Simulation summary

When interstitial Li in Ge4SeS3 [P-1] (an ordered alloy) is calculated with r2SCAN+rVV10, the Q_Bader(Li), q = +1 is 0.87 e.
When Zr-site Li in HfZrO4 [P-1, #2] (an ordered alloy) is calculated with r²SCAN (remark: this charge state isn't settled), the Q_Bader(Li), q = +1 is 0.90 e, the Q_Bader(Li), q = -1 is 0.91 e and the Q_Bader(Li), q = -3 is 0.91 e.
When Ce-site Li in fluorite CeO2 is calculated with r²SCAN (remark: this charge state isn't settled), the Q_Bader(Li), q = +3 is 0.91 e.